First-principles data

Within AK13, ordered MgAl1.5In0.5Se4 [R-3m] (remark: doubtful) is found to have an orientationally averaged effective hole mass (harmonic average) of 1.411 m₀.
KBa2TlI6 [R3] was studied in r²SCAN+D4, where its orientationally averaged effective hole mass (harmonic average) equals 4.125 m₀.